Simulation summary

HfCoSi (F-43m), (110) surface, 10.2 Å film; GGA-PBE; γ_surf: 1.69 J m⁻²
CoAl6 (Immm), (010)-oriented surface, 9.4-Å-thick slab; GGA-PBE; γ_surf: 1.22 J m⁻²
HfTiO4 (P2/c), (001) surface, 7.6 Å film; WC (remark: doubtful: it includes the strain energy of another functional's geometry); γ_surf: 1.24 J m⁻²
HgZnO2 (P3m1), (11-20) surface, 10.0 Å film; GGA-PBEsol; γ_surf: 0.35 J m⁻²
MoAl5 (P6_322), (10-10)-oriented surface, 12.7-Å-thick slab; r²SCAN; γ_surf: 2.07 J m⁻²
LiSbTe2 (P-3m1), (11-20)-oriented surface, 6.4-Å-thick slab; PET-MAD-S 1.6 (machine-learned potential); γ_surf: 0.48 J m⁻²
Mo4Re (C2/m), (100) surface, 12.7 Å film; GGA-PBEsol; γ_surf: 3.32 J m⁻²
theta-aluminium oxide, (100)-oriented surface, 17.4-Å-thick slab; LDA; γ_surf: 0.93 J m⁻²; vs experimental value: Al2O3 (phase not stated): mean surface energy = 0.905 J/m² (face)
Mg2PBr (R3m), (11-20)-oriented surface, 4.2-Å-thick slab; GGA-PBE; γ_surf: 0.31 J m⁻²
Cs2ClBr (R-3m), (10-10)-oriented surface, 8.9-Å-thick slab; PET-OMAD-S (machine-learned potential); γ_surf: 0.23 J m⁻²
titanium sesquioxide (R-3c), (0001)-oriented surface, 11.5-Å-thick slab; LDA; γ_surf: 2.11 J m⁻²
MgLa2TiO6 (R-3), (11-20)-oriented surface, 11.1-Å-thick slab; GGA-PBEsol; γ_surf: 1.08 J m⁻²
IrPtSi2 (P21/m), (010) surface, 3.6 Å film; PET-MAD-S 1.6 (machine-learned potential); γ_surf: 1.47 J m⁻²
CoNi3 (P6_3/mmc), (0001)-oriented surface, 6.0-Å-thick slab; MEAM (force field); γ_surf: 1.61 J m⁻²
Hf3Zr3SiC2N3 (Cm), (010)-oriented surface, 10.0-Å-thick slab; r²SCAN (remark: doubtful: it includes the strain energy of another functional's geometry); γ_surf: 3.15 J m⁻²
zinc tungsten oxide (P2/c), (010)-oriented surface, 17.5-Å-thick slab; SevenNet-l3i5 (machine-learned potential); γ_surf: 0.32 J m⁻²
Ta3WN4 (Imm2), (100)-oriented surface, 4.4-Å-thick slab; GGA-PBEsol; γ_surf: 3.22 J m⁻²
alpha-gallia (R-3c), (0001)-oriented surface, 9.1-Å-thick slab; PW91 (remark: doubtful: it includes the strain energy of another functional's geometry); γ_surf: 1.19 J m⁻²
NbVP2 (Imm2), (010)-oriented surface, 4.9-Å-thick slab; GGA-PBE; γ_surf: 2.64 J m⁻²
PtTe (P6_3/mmc), (10-10)-oriented surface, 11.0-Å-thick slab; GGA-PBEsol; γ_surf: 0.51 J m⁻²
cooperite (platinum monosulfide), (101)-oriented surface, 15.3-Å-thick slab; GGA-PBE; γ_surf: 0.75 J m⁻²
Hf2ZrTa3N6 (P-62m), (10-10)-oriented surface, 4.6-Å-thick slab; GGA-PBE; γ_surf: 2.33 J m⁻²
GeSiCSn (P3m1), (11-20)-oriented surface, 3.7-Å-thick slab; GGA-PBE; γ_surf: 0.72 J m⁻²
AgAl6 (C2/m), (100) surface, 13.0 Å film; EAM (force field); γ_surf: 1.10 J m⁻²